Calculated properties

When ordered In$_{0.5}$Al$_{0.5}$As$_{0.5}$Sb$_{0.5}$ (Pmn2$_{1}$) is calculated with PBEsol, the volume is 28.5 Å³ per atom.

We ran PET-OMat-S (machine-learned potential) on Pb$_{\mathrm{Au}}$ in SrAuP (P6$_{3}$/mmc) (site fraction 1/8) and found that its substitution energy E$_{sub}$ is 1.89 eV.

We ran MS2 on ordered KCaAs$_{0.5}$P$_{0.5}$ (P4mm) and found that its theoretical VBM–CBM gap is 1.93 eV.

When GeCr$_{2}$VSe$_{4}$S$_{2}$ (P1) is calculated with r2SCAN, the total magnetic moment per atom is 0.75 μ_B/atom.

We ran r2SCAN on the (101) surface of Hf2Ru (P4/mmm) (12.3 Å film) and found that its surface energy is 2.40 J/m2.

When Rh$_{4}$Co (I4/m) is calculated with PBEsol+DMFT, the theoretical VBM–CBM gap is 0.00 eV.

When Cu$_{\mathrm{Zn}}$ in ordered Mg$_{0.25}$Cd$_{0.25}$Zn$_{0.5}$S (I$\bar{4}$2m) (site fraction 1/8) is calculated with HISS, the theoretical largest energy gap near the Fermi level is 2.906 eV, the theoretical gap between the highest occupied and lowest unoccupied levels is 0.000 eV, the M$_{tot}$ per cell is 1 μ_B and the largest single-site spin moment (m$_{max}$) is 0.343 μ_B.

We ran LDA on the (100) surface plane of Cd$_{5}$OS$_{4}$ (I$\bar{4}$m2) (8.1 Å thin film) (remark: doubtful: the cells may differ in a second way, such as a distortion that only some of them made, so their differences needn't come from the stated change) and found that its ionization energy is 5.94 eV.

When ScCo$_{2}$Ga$_{3}$ (Cmcm) is calculated with WC, the volume is 14.5 Å³ per atom.

We ran r2SCAN on TiV3O6 (R3m) and found that its DOS within ~0.4 eV of E$_{F}$ is 0.385 states/eV per atom.

When the (100) surface plane of CaWO$_{4}$ (I4$_{1}$/amd) (3.7 Å thin film) is calculated with HSE06, the theoretical VBM–CBM gap is 6.15 eV.

We ran r2SCAN on the (10$\bar{1}$0) surface plane of UIrAl (P$\bar{6}$2m) (17.7 Å thin film) (remark: doubtful: it includes the strain energy of another functional's geometry) and found that its surface energy is 1.70 J/m2.